First-principles data

With PBEsol, we obtain for Ti8Si2CN3 in #8 a formation energy of -1.32 eV per atom.
With PBEsol, we obtain for Hf6NO in #148 a formation energy of -1.22 eV per atom.
With r2SCAN, we obtain for ZnCd5SnO8 in #71 a formation energy of -1.40 eV per atom.
Calculations on Cu2PtNiAl4 in #123 with HSE06 yield a formation energy of -0.60 eV per atom.
With r2SCAN, we obtain for BaGeAs in #187 a formation energy of -0.74 eV per atom.
Calculations on In2Ga5P3Sb4 in #160 with LDA yield a formation energy of -0.18 eV per atom.
Calculations on Mg2CdO3 in #9 with HSE06 yield a formation energy of -2.12 eV per atom.
Calculations on YScTa2Ir4SbP3 in #6 with PBEsol yield a formation energy of -0.74 eV per atom.
With PBEsol, we obtain for Cd2Zn2Se3Te in R3m a formation energy of -0.53 eV per atom.
With HSE06, we obtain for ordered Pb2SnSTe1.5Se0.5 in #8 a formation energy of -0.43 eV per atom.
Calculations on PtTa2Se6 in #12 with r²SCAN+rVV10 yield a formation energy of -0.78 eV per atom.
Calculations on TaPd2 in I4/mmm with optB88-vdW yield a formation energy of -0.44 eV per atom.